## OOH adsorbed on Ru(0001) precovered with 2.9 CH2CHCH2 per nm², 1.02 nm² cell
RPBE//rev-vdW-DF2 results
remark: the same calculation in rev-vdW-DF2 missed its lab check on clean surfaces; an adsorbed state may be short-lived; a bond is so stretched that an adsorbate may be little more than its pieces; includes a transfer of charge that depends on the cell, and is probably overstated
change in adsorption energy from the clean surface (positive if weaker): 0.55 eV

## SiH(CH3)3 adsorbed on Mo(110) precovered with 4.5 N(CH3)2 per nm², 1.12 nm² cell
r²SCAN+rVV10//rev-vdW-DF2 results
remark: the same calculation in rev-vdW-DF2 missed its lab check on clean surfaces; an adsorbed state may be short-lived; it may split as it lands
change in adsorption energy from the clean surface (positive if weaker): 0.17 eV